## La2Co2Si (space group #15)
DFT-r2SCAN results
Fermi-level density of states: 0.30 per eV per atom

## La4BiSe3 (space group #139)
r2SCAN+rVV10 results
N_5d(EF) of La in states/(eV·La atom): 0.79
N_4f(EF) of La in states/(eV·La atom): 0.19
N_6s(EF) of Bi in states/(eV·Bi atom): 0.005
N_6p(EF) of Bi in states/(eV·Bi atom): 0.13
N_4p(EF) of Se in states/(eV·Se atom): 0.058